ωB97M-V//ωB97X-D3(BJ) run on the gas-phase dissociative ionization e⁻ + Me2O → CH2OMe + H⁺ + 2 e⁻, parent molecule: dimethyl ether finished: Eth (thermochemical, 0 K) = 17.50 eV